Simulation summary

At the r²SCAN+rVV10 on r²SCAN geometries level, interstitial Mg in a-SiN:H with 20 at.% H (in charge state 0, mean value across supercells) (remark: not checked against measurements; the glass is a bond-switching model; the guest binds to a flaw of the glass in some cells; a lower path may be missing) shows a migration barrier over 10 Å from the lowest-energy site of 3.00 eV.
At the GGA-PBEsol level, B at the symmetric [1-100] tilt grain boundary with (11-23) boundary plane in hcp Ru (1 solute atom per 0.83 nm²) (remark: the same calculation in r2SCAN missed its lab check) shows a solute trapping energy at the most stable trap site relative to an interstitial site in bulk Ru, negative if trapped of -2.26 eV.
According to r²SCAN on r²SCAN+rVV10 geometries, a slab model of the orthorhombic Pca21 ZrO₂ (111) surface (free-standing, 5 cation layers) (polar axis along c, in-plane lattice parameters relaxed, areas refer to the as-cut cell, clean surfaces) (remark: not checked against measurements; includes the effect of the field from its faces' net charge) has a slab energy in excess of the bulk crystal divided by the total area of both surfaces of 1.329 J m-2 and a ΔE_tot w.r.t. the bulk P21/c phase of 429.6 meV per cation.
According to one-shot HSE06 on r²SCAN+rVV10 orbitals and geometries, a free-standing TiO₂(100) thin film (rutile, P42/mnm, 2 cation layers) (pristine surface) (remark: not checked against measurements; the film left that phase as it relaxed, and what it became depends on the search; one-shot gaps come out too wide in this compound; the k-mesh can miss a band edge) has a depth of the conduction band minimum below the vacuum level, averaged over both faces of 4.24 eV and a computed band gap (counting any surface states) of 5.52 eV.